First-principles data

Within rev-vdW-DF2, the reaction Al(MeCp)Cl* → Al(MeCp)* + Cl* on Al-terminated D023-ZrAl3(110) is found to have a breaking Al-Cl bond distance at the TS of 3.25 Å, a ν‡ (magnitude of the imaginary frequency, fixed slab) of 42 1/cm, a net charge on the adsorbate at the saddle point (Bader partitioning) of -0.86 e and an E_ZPE(TS) − E_ZPE(IS) of -0.01 eV.
AlH(CH3)2Cl(a) → AlH(CH3)2(a) + Cl(a) on RuAl(110)-Al/Ru was studied in rev-vdW-DF2 (remark: the saddle is mainly another motion than the bond's breaking; further bonds break past the saddle), where its breaking Al-Cl bond distance at the TS equals 2.71 Å, its ν‡ (magnitude of the imaginary frequency, fixed slab) equals 370 1/cm, its net charge on the adsorbate at the saddle point (Bader partitioning) equals -0.47 e and its E_ZPE(TS) − E_ZPE(IS) equals -0.03 eV.